Simulation summary

[HSE06 on r2SCAN+rVV10 geometries] Sn-substituted anatase TiO2 (1 Sn on Ti sites per 8 formula units), pseudomorphic (101) layer, biaxial strain ε_∥ = +2%, sp. gr. Cm (remark: not checked against measurements): calculated energy band gap = 3.76 eV
[HSE06 on r2SCAN+rVV10 geometries] polar Pca2₁ phase of ZrO2 with 3.12 cat.% Ca and compensating vacancies on 1.56% of O sites, (001) film, 0% biaxial strain, Zr31CaO63 SQS cell, homogeneous polarization switching via the tetragonal phase: calculated energy band gap (at the transition state) = 5.40 eV
[HSE06 on r2SCAN+rVV10 geometries] the 180° domain wall on (100) in polar orthorhombic (Pca21) HfO2, with the tetragonal pattern kept and the polar layers in register, strained across the polar axis by +1.5% along a and 0% along b (remark: not checked against measurements): calculated energy band gap (of a single domain, on the supercell's k-mesh) = 6.11 eV, calculated energy band gap (with the walls, on the supercell's k-mesh) = 6.04 eV, valence-band edge shift with respect to the single domain = 0.05 eV, CBO relative to a single domain = -0.02 eV
[HSE06 on r2SCAN+rVV10 geometries] wurtzite AlN with 16.7% In on the cation sublattice, the In atoms occupying only every other basal plane, Al40In8N48 periodic cell, no epitaxial constraint, relaxed lattice (remark: this method missed its lab check): calculated energy band gap (counting any defect levels) = 4.01 eV
[HSE06 on r2SCAN+rVV10 geometries] antipolar orthorhombic (Pbca) ZrO2 with Y on 12.5% of the cation sites, Ce on 6.25% of the cation sites and compensating vacancies on 3.12% of the O sites, stress-free, one quasi-random Zr26Y4Ce2O62 cell (remark: not checked against measurements; the antipolar phase is strongly distorted): calculated energy band gap (counting any defect levels) = 3.67 eV
[HSE06 on r2SCAN+rVV10 geometries] Pca2₁ ZrO2 with Y on 6.25% and Ta on 6.25% of the cation sites, no applied stress, Zr28Y2Ta2O64 quasirandom supercell (one configuration), homogeneous reversal via polar-spacer layer interchange (remark: the band's highest image may be no saddle; another path to the same state is lower): calculated energy band gap (at the transition state) = 5.81 eV
[r2SCAN meta-GGA] t-ZrO2:Ga (P42/nmc) with 6.25% Ga on the cation sublattice and 1.56% charge-compensating V_O on the O sublattice, epitaxially strained to the (001) plane of the polar phase at -1% biaxial strain, in its own lowest-energy orientation, single Zr30Ga2O63 SQS (remark: not checked against measurements): calculated energy band gap (counting any defect levels) = 4.38 eV
[HSE06 on r2SCAN+rVV10 geometries] the 180° domain wall on (010) in polar orthorhombic (Pca21) ZrO2, with the tetragonal pattern kept and the polar layers in register, at -1% biaxial strain across the polar axis (remark: not checked against measurements): calculated energy band gap (of a single domain, on the supercell's k-mesh) = 5.53 eV, calculated energy band gap (with the walls, on the supercell's k-mesh) = 5.52 eV, valence-band edge shift with respect to the single domain = 0.04 eV, CBO relative to a single domain = 0.03 eV
[HSE06 hybrid DFT] Ce-doped m-ZrO2 (P21/c, 6.25% of cation sites) with layer-by-layer dopant filling of adjacent cation planes normal to the polar phase's c axis, Zr30Ce2O64 periodic cell, no epitaxial constraint, relaxed lattice (remark: not checked against measurements): calculated energy band gap (counting any defect levels) = 4.14 eV
[HSE06 hybrid DFT] tetragonal (P42/nmc) HfO2 with Cr on 18.8% of the cation sites and compensating vacancies on 4.69% of the O sites, stress-free, one quasi-random Hf26Cr6O61 cell (remark: not checked against measurements; the tetragonal cell is distorted, and is tetragonal only on average): calculated energy band gap (counting any defect levels) = 3.84 eV
[HSE06 hybrid DFT] tetragonal (P42/nmc) ZrO2 with Lu on 6.25% of the cation sites and compensating vacancies on 1.56% of the O sites, stress-free, one quasi-random Zr30Lu2O63 cell (remark: not checked against measurements): calculated energy band gap (counting any defect levels) = 5.64 eV
[HSE06 on r2SCAN+rVV10 geometries] Pca2₁ HfO2 with Sc on 3.12% and Ta on 3.12% of the cation sites, cell relaxed to zero stress, single Hf30ScTaO64 SQS, all units switched together via the tetragonal structure: calculated energy band gap (at the transition state) = 5.65 eV
[HSE06 on r2SCAN+rVV10 geometries] vacancy-compensated Mg-doped HfO2 in the antipolar Pbca structure, 3.12% Mg on cation sites, 1.56% V_O on O sites, epitaxially strained to the (111) plane of the polar phase at 0% biaxial strain, in its own lowest-energy orientation, single Hf31MgO63 SQS (remark: not checked against measurements): calculated energy band gap (counting any defect levels) = 5.46 eV
[optB86b-vdW] 1L-MoSSe on 1L-WSe2 (AbA/CaC, S-Mo-Se bottom to top), site letters run upward, cations lowercase and anions uppercase, layers constrained to equal in-plane lattice constants (remark: not checked against measurements): calculated energy band gap = 0.61 eV
[HSE06 on r2SCAN+rVV10 geometries] polar Pca2₁ phase of HfO2 with 6.25 cat.% Er and compensating vacancies on 1.56% of O sites, cell relaxed to zero stress, single Hf30Er2O63 SQS, all units switched together via the tetragonal structure (remark: the tetragonal structure is distorted; 4f levels left out): calculated energy band gap (at the transition state) = 5.52 eV
[GGA-PBEsol] rutile-type TiO2 with 4 Zr substituted for Ti per 8 formula units, single stress-free SQS cell, P1 (remark: not checked against measurements): calculated energy band gap = 2.31 eV